Simulation summary

SnTeI6 (space group C2/m), 119Sn Mössbauer spectrum
functional: r2SCAN+rVV10
chemical isomer shift of tin relative to SnO₂ or CaSnO₃: 2.65 mm/s
QS(Sn): 1.30 mm/s
Vzz at the Sn nucleus: -15.6 ×10²¹ V/m²
EFG asymmetry parameter η at the Sn site: 0.07

thallium chromium plutonium oxide TlCrPuO₆ (space group No. 163)
functional: HSE06
calculated Eg (direct): 1.79 eV

Y-Sc-Zn compound YSc₂Zn₆ (space group No. 191)
functional: r2SCAN
mean Bader charge on yttrium atoms: 1.59 e
mean Bader charge on scandium atoms: 1.54 e
mean Bader charge on zinc atoms: -0.78 e

Pb4Eu3BiO14 (space group R-3m)
functional: r2SCAN
calculated band gap Eg: 0.30 eV

Cu5InSi (space group P4/mmm)
functional: r2SCAN
calculated band gap Eg: 0.00 eV

potassium yttrium zirconium selenide K₃Y₃ZrSe₈ (space group No. 166)
functional: r2SCAN+rVV10
closest Zr–Se contact distance: 2.73 angstrom
closest Y–Se contact distance: 2.85 angstrom
closest K–Se contact distance: 3.26 angstrom

Na₂FeGeS₄ (space group No. 82)
functional: r2SCAN
effective DOS Nv (T = 300 K): 1.9e+20 cm^-3
spacing between the uppermost valence band and the next one of like spin: 1.98 eV
energy offset to the valence-band maximum of the other spin channel: 0.73 eV

ZrPdGa2 (space group P4/mmm)
functional: r2SCAN
cell volume per atom: 16.7 Å3/atom